First-principles data

## incoming N atom adsorbed on Ru(0001) with 11.8 F per nm² already on the surface, 1.02 nm² cell
rev-vdW-DF2 results
shortest interfacial N–Ru bond, adsorbate N to surface Ru: 1.91 Å

## BuNH2 adsorbed on bare RuO2(110), coverage 0.85 per nm², intact
rev-vdW-DF2 results
closest bonding distance of adsorbate N to surface Ru: 2.16 Å

## N2 on clean RuAl(110), coverage 1.00 per nm², intact
vdW-DF2 results
closest bonding distance of adsorbate N to surface Ru: 2.04 Å